According to vdW-DF-C09, tetragonal AuRb2Br7 [I4/mmm] (remark: doubtful: it includes the strain energy of another functional's geometry) has a ΔE_f of -1.1 eV/atom.